Computed values

WMo3O12 (Cm, monoclinic) by hybrid DFT (HSE06) => theoretical bandgap energy 2.98 eV
LiCaN (P42/mmc), neutral N vacancy, 24-atom cell by DFT (r2SCAN) => theoretical maximum bandgap in the neighbourhood of the Fermi energy 0.743 eV, theoretical electronic gap between occupied and empty levels 0.000 eV
RuNi6Zn (P4/mmm), neutral H interstitial, 32-atom cell by r²SCAN+rVV10 => electronic density of states near the Fermi level (within about 0.4 eV) 1.258 states/eV per atom
VMo3Se7Te (Cm, monoclinic), isolated sheet, 1 layer by rVV10 => cleavage energy Ecl 0.50 J m⁻²
cubic CaSiO3 perovskite (Pm-3m, cubic), Be on the Si site, 1 in 7 by hybrid DFT (HSE06) (remark: doubtful: the moment doesn't fit the electron count, so bands are partly filled on this k-mesh) => theoretical maximum bandgap in the neighbourhood of the Fermi energy 6.119 eV, theoretical electronic gap between occupied and empty levels 0.000 eV, total magnetization of the cell 1.001 Bohr magnetons, largest local magnetic moment (spin contribution) 0.100 Bohr magnetons
Cu2USi2 (I4/mmm, tetragonal), (1 0 0) surface plane, 7.8 Å film by DFT (PBEsol) (remark: doubtful: the result may have an error that comes from the set-up or the analysis) => largest local magnetic moment (spin contribution) 2.337 Bohr magnetons
In2Hf6N (P-3m1, trigonal) by rVV10 => formation enthalpy -0.46 eV atom⁻¹
L12 Cu3Pd, Li on the Cu site, 4.17% Li by DFT (PBEsol) => unit-cell parameter a 3.654 Å, average distance from the dopant site to its 12 nearest neighbors 2.592 Å, volume change per atom 0.029 %